According to DFT (r2SCAN), Ba2EuSbO6 (Fm-3m) has an antimony 5s occupation number per atom of 0.7, an antimony 5s band centre (filled states only, valence band top at zero) of -7.73 eV, an antimony 5p occupation number per atom of 1.1, an antimony 5p band centre (filled states only, valence band top at zero) of -4.56 eV, an oxygen 2p occupation number per atom of 5.1 and an oxygen 2p band centre (filled states only, valence band top at zero) of -2.27 eV.

At the DFT (r2SCAN) level, Ga2Au3Ag2 (C2/m, monoclinic) shows a gallium 4p occupation number per atom of 2.4 and a band center ε_4p − E_F of occupied Ga states of -3.97 eV.

According to r2SCAN+U, TiCrLaCaO6 (Pc, monoclinic) has a titanium 3d occupation number per atom of 1.9, a titanium 3d band centre (filled states only, valence band top at zero) of -4.07 eV, an oxygen 2p occupation number per atom of 5.0 and an oxygen 2p band centre (filled states only, valence band top at zero) of -3.11 eV.

At the DFT (r2SCAN) level, TiPaLi2Se4 (P2/m, monoclinic) shows a protactinium 6d occupation number per atom of 2.7, a protactinium 5f occupation number per atom of 1.8, a band center ε_5f − E_F of occupied Pa states of -1.54 eV, a titanium 3d occupation number per atom of 2.7, a band center ε_3d − E_F of occupied Ti states of -1.94 eV and a selenium 4p occupation number per atom of 4.7.

At the DFT (r2SCAN) level, NpRb3Cs2O6 (C2/m, monoclinic) shows a cesium 5p occupation number per atom of 5.9, a cesium 5p band centre (filled states only, valence band top at zero) of -7.45 eV, a rubidium 4p occupation number per atom of 5.9, a rubidium 4p band centre (filled states only, valence band top at zero) of -10.31 eV, a neptunium 6d occupation number per atom of 1.8 and a neptunium 6d band centre (filled states only, valence band top at zero) of -2.53 eV.

According to DFT (r2SCAN), FeTa (R-3m, rhombohedral) has a tantalum 5d occupation number per atom of 4.1, a band center ε_5d − E_F of occupied Ta states of -2.32 eV, an iron 3d occupation number per atom of 6.7 and a band center ε_3d − E_F of occupied Fe states of -2.60 eV.

According to DFT (r2SCAN), CuPd3Sr2Ge4 (P-4m2, tetragonal) has a palladium 4d occupation number per atom of 9.3, a band center ε_4d − E_F of occupied Pd states of -3.57 eV, a copper 3d occupation number per atom of 9.7, a band center ε_3d − E_F of occupied Cu states of -3.18 eV, a germanium 4s occupation number per atom of 1.6 and a band center ε_4s − E_F of occupied Ge states of -8.60 eV.

At the DFT (r2SCAN) level, BaPt2In5 (Immm) shows an indium 5p occupation number per atom of 2.1 and a band center ε_5p − E_F of occupied In states of -3.27 eV.